[PBEsol] V2Ir3Pt3 (space group P-6m2, no. 187), neutral iridium-on-platinum antisite defect (Ir_Pt), 24-atom cell: N(E) within ~0.4 eV of EF = 0.805 states/eV per atom
[EV93] rock-salt PbSe (space group Fm-3m): strong-absorption onset (α = 10 μm⁻¹) = 1.735 eV, reflectivity at 589 nm = 49.59 %, optical constant n at 589 nm = 5.462, extinction coefficient k at 589 nm = 1.260, optical constant n at 193 nm = 0.818, extinction coefficient k at 193 nm = 1.296; vs experimental value: refractive index 4.64 (at 826.6 nm)
[r²SCAN] CaRuC (space group P4/nmm, no. 129): N(E) within ~0.4 eV of EF = 0.434 states/eV per atom, Voigt–Reuss–Hill shear modulus = 38.16 GPa, polycrystalline Young's modulus (Hill) = 94.72 GPa, c13 = 17.51 GPa, c33 = 70.60 GPa, c44 = 15.42 GPa
[PBEsol+D3(BJ)] Sn2BiSbSe6 (space group R3, no. 146): ΔEf = -0.26 eV atom⁻¹